amorphous Si₃N₄ film surface with NH₂ and NH site densities of 4.3 and 4.3 nm⁻², respectively, reaction N-H* + MoCl5 → N-MoCl4* + HCl at a full inhibitor layer of benzotriazole (bound by benzotriazole + NH2* → C6H4N3* + NH3; 3.4 per nm²), 1.16 nm² cell
functional: r2SCAN+rVV10
remark: an unconfirmed saddle; one patch of a glass that a learned potential made; the slab has a lower form
Bader charge of the reacting N atom at the transition state: -1.93 e
Bader charge of the reacting H atom at the transition state: 0.41 e
Bader charge of the reacting Mo atom at the transition state: 2.09 e
Bader charge of the reacting Cl atom at the transition state: -0.49 e